DFT results

Formula	System	Method	Remark	Arrhenius activation energy of the reaction from the adsorbed state (250 °C) [eV]	Log10 of the rate constant of the reaction from the adsorbed state in s⁻¹ (250 °C)	Log10 of the reverse rate constant in s⁻¹ (250 °C)	Log10 of the reaction probability per collision (250 °C)
amorphous SiO2 with 4.1 F per nm²	reaction SiMe3(NMe2) → SiMe3* + NMe2* (opening one of the surface's Si-O bonds; SiMe3(NMe2) = (dimethylamino)trimethylsilane), 1.45 nm² cell, gas at 10 Pa	transition-state theory on HSE06-D3(BJ)//r2SCAN+rVV10	r2SCAN+rVV10 missed its lab check on sticking probabilities; an unconfirmed saddle; one patch of a glass that a learned potential made; the slab has a lower form; with estimated vibrations	1.17	-0.8	-4.8	-12.6